| Crystal | Symmetry | System | Theory | Defect formation energy [eV] |
|---|---|---|---|---|
| LaSbTe | P4/nmm | neutral missing La atom (v_La), 24-atom host supercell, chemical potentials taken from the elemental phases | DFT-PBEsol | 6.1 |